First-principles data

| crystal | space group | case | method | net spin moment of the cell [μB] | largest spin moment on one atom [μB] |
|---|---|---|---|---|---|
| monoclinic O4 Sc1 V1 | P2/c, No. 13 | neutral vanadium-on-Sc antisite defect, 48-atom cell | mBEEF | 2 | 1.783 |